First-principles data

Task: estimate the r2SCAN+rVV10 result for Bi3Te4 in C2/m.
Answer: energy of formation -0.1 eV/atom

Task: estimate the r2SCAN meta-GGA result for Zr6FeAl2H10 in P-62c.
Answer: electrons per atom (filled shells, H 1s) 1.1 and band centre from the Fermi level (filled shells, H 1s) -6.42 eV

Task: estimate the HSE06 hybrid DFT result for KAgSrCl4 in P21/m.
Answer: computed least direct gap 4.77 eV and computed band gap with spin-orbit coupling 4.66 eV

Task: estimate the r2SCAN+rVV10 result for ZnSn2F6 in C2/m.
Answer: mean Bader basin volume (Zn) 9.1 Å³, mean Bader basin volume (Sn) 20.0 Å³ and mean Bader basin volume (F) 13.3 Å³

Task: estimate the r2SCAN meta-GGA result for Ba2PtCuAl4 in Amm2.
Answer: reflectance (450 nm) 43 %, reflectance (550 nm) 44 %, reflectance (633 nm) 49 % and reflectance (650 nm) 51 %

Q: What does r2SCAN meta-GGA give for Ti2NbZnC in P4/mmm?
A: The elastic constant (C11) is 337 GPa, the elastic constant (C12) is 75.9 GPa, the elastic constant (C13) is 89.3 GPa, the elastic constant (C33) is 361 GPa, the elastic constant (C44) is 58.4 GPa and the elastic constant (C66) is 92.8 GPa.

Task: estimate the r2SCAN+rVV10 result for Rb2BaCd2Se4 in C2/m.
Answer: mean Bader basin volume (Rb) 30.1 Å³, mean Bader basin volume (Ba) 27.0 Å³, mean Bader basin volume (Cd) 21.4 Å³ and mean Bader basin volume (Se) 40.4 Å³

Task: estimate the r2SCAN meta-GGA result for Ba3Pd6In5 in Immm.
Answer: permittivity at 633 nm (ε1) -4.9 and permittivity at 633 nm (ε2) 12

Task: estimate the r2SCAN meta-GGA result for K3SbBr6 in P21/c.
Answer: r2SCAN gap without the coupling 3.33 eV

Q: What does r2SCAN meta-GGA give for Hf4MnPd in P4/mmm?
A: The unscreened plasma energy of free electrons is 3.79 eV, the least unscreened plasma energy over polarisations is 2.93 eV, the lowest plasmon is 16.04 eV, the plasmonic quality −ε1/ε2 at 633 nm is 0.06, the sunlight absorbed by an opaque piece is 42 % and the daylight through a 10 nm film is 23 %.

Task: estimate the r2SCAN meta-GGA result for BaPo(BO3)2 in R-3.
Answer: mean electron mass 0.84 m_e

Task: estimate the r2SCAN meta-GGA result for LaCu2Si in P63/mmc.
Answer: permittivity at 633 nm (ε1) -0.24 and permittivity at 633 nm (ε2) 14

Q: What does r2SCAN meta-GGA give for Tl2Ba4O6(CO3) in Cm?
A: The volume is 17 Å³/atom.

Q: What does r2SCAN+U give for FeSn(PO4)2 in P21/m?
A: The net moment is 0.0 μB/atom.

Q: What does r2SCAN+U give for double perovskite Nd2CoMnO6?
A: The elastic constant (C46) is -0.6 GPa.

Q: What does r2SCAN meta-GGA give for Ho2Al3Ge4 in Cmce (remark: metallic, and in good metals electrons carry most of the heat)?
A: The bulk over shear modulus is 2.00, the longitudinal sound speed is 4.52 km/s, the transverse sound speed is 2.47 km/s, the mean sound speed is 2.76 km/s, the Debye temperature is 308 K and the minimum lattice thermal conductivity is 0.74 W/(m K).

Task: estimate the r2SCAN meta-GGA result for K5Pu3O12 in P-62m.
Answer: magnetisation 0.17 T and spin polarisation at Fermi level 100 %

Q: What does r2SCAN+rVV10 shifted to the HSE06 gap give for Ca8As5I in I-4?
A: The refractive index at long wavelengths is 2.80, the electronic permittivity is 7.84, the refractive index at 589 nm is 3.27, the birefringence at long wavelengths is 0.019, the birefringence at 589 nm is 0.039 and the onset of direct absorption at 1 per μm is 2.43 eV.

Q: What does r2SCAN+rVV10 give for Ge4P3 in R-3m?
A: The states at the Fermi level per eV per atom of its element (Ge 4s) is 0.074, the states at the Fermi level per eV per atom of its element (Ge 4p) is 0.16 and the states at the Fermi level per eV per atom of its element (P 3p) is 0.18.

Task: estimate the r2SCAN+U result for Ba2HfMoO6 in I4/mmm.
Answer: hole mass (in the ab plane) 4.9 m_e and hole mass (along c) 4.4 m_e

Q: What does r2SCAN+rVV10 give for CuTaTe3 in Pnma?
A: The energy of formation is -0.3 eV/atom.

Task: estimate the r2SCAN meta-GGA result for Nb6Mo5Ir in Immm.
Answer: states at the Fermi level per eV per atom of its element (Nb 4d) 0.33, states at the Fermi level per eV per atom of its element (Mo 4d) 0.60 and states at the Fermi level per eV per atom of its element (Ir 5d) 0.37

Q: What does r2SCAN meta-GGA give for LaSn2 in Cmmm?
A: The plasma frequency is 3.98 eV, the rms Fermi velocity is 6.15 ×10⁵ m/s, the resistivity times mean free path is 20.6 ×10⁻¹⁶ Ω m², the lowest plasma frequency is 3.22 eV, the highest plasma frequency is 4.54 eV and the resistivity times mean free path along best axis is 15.8 ×10⁻¹⁶ Ω m².

Task: estimate the r2SCAN meta-GGA result for MnNi15Ge4 in P4/mmm.
Answer: site moments (Mn) 3.60 μB